Within SCAN, Al$_{3}$B$_{5}$N$_{5}$As$_{3}$ (space group #156) (remark: doubtful: it includes the strain energy of another functional's geometry) is found to have an E$_{f}$ of -0.2 eV/atom.